## monoclinic Cu2SSiTe3Zn (Cm)
r2SCAN meta-GGA results
rms vibrational amplitude of S in the a direction at 298 K: 0.094 Å
square root of the b-axis mean-square displacement of S at 298 K: 0.099 Å
rms vibrational amplitude of sulfur in the c direction at 298 K: 0.090 Å

## tetragonal FeMoV4 (P4/mmm)
r2SCAN meta-GGA results
C44: 44.4 GPa
C66: 76.4 GPa

## alpha-LaS2 (P21/c)
HSE06+SOC results
σ/τ (undoped, best-conducting axis, 600 K): 2.5e-05 ×10¹⁸ per Ω m s
undoped electrical conductivity over relaxation time along the second principal axis at 600 K: 2e-05 ×10¹⁸ per Ω m s

## tetragonal CoInSc2 (P4/mmm)
r2SCAN+SOC results
m_L(Sc) with spins along the c direction: -0.008 μB
m_L(In) with spins along the c direction: -0.003 μB
orbital moment μ_L of In for spins parallel to the a axis: -0.002 μB

## TaN(10-10) [P-6m2] deposited on tetragonal Bi2O2Te(112)
r2SCAN+rVV10 with HSE06 band edges results
remark: this method failed a lab check: a barrier's change between two metals on one substrate
Schottky barrier Φ_n: 0.05 eV

## monoclinic Br6ClOs (C2/c)
r2SCAN+rVV10 results
principal EFG component V_zz at the Os site: 20.0 ×10²¹ V/m²
EFG asymmetry parameter η at the Os site: 0.12
absolute value of the nuclear quadrupole coupling constant of osmium: 415 MHz
position of the highest-frequency peak in the osmium NQR spectrum: 208 MHz

## orthorhombic Co10LaY (Pmmm)
r2SCAN+SOC results
orbital moment μ_L of La for spins parallel to the a axis: -0.027 μB
orbital moment μ_L of Y for spins parallel to the a axis: -0.030 μB
m_L(La) with spins along the c direction: -0.019 μB
m_L(Y) with spins along the c direction: -0.025 μB

## trigonal CaCs3F9Hg2 (P-3m1)
r2SCAN meta-GGA results
principal EFG component V_zz at the Hg site: -0.123 ×10²¹ V/m²
EFG asymmetry parameter η at the Hg site: 0.00

## Cu4HgF12 (Immm)
r2SCAN meta-GGA results
principal EFG component V_zz at the Hg site: 15.1 ×10²¹ V/m²
EFG asymmetry parameter η at the Hg site: 0.19

## tetragonal Be4CdTe5 (I-4m2), CB electrons
HSE06+SOC results
peak thermoelectric power factor per relaxation time at 300 K: 12 ×10¹⁰ W/(m K² s)

## BiHfIrO6 (P-31c), 193Ir Mössbauer spectrum
r2SCAN meta-GGA results
ΔE_Q(Ir): 1.30 mm/s
principal EFG component V_zz at the Ir site: 8.40 ×10²¹ V/m²
EFG asymmetry parameter η at the Ir site: 0.00

## wadsleyite (Mg2O4Si), point defect Cl_O, 4e site, x = 0, y = 0.25, z = 0.78, in the growth limit that most favours the defect
r2SCAN with HSE06 band edges results
remark: further charges may be stable
defect formation energy ΔH_D,q (q = +1, E_F = E_V): -1.40 eV
defect formation energy ΔH_D,q (q = 0, E_F = E_V): 5.14 eV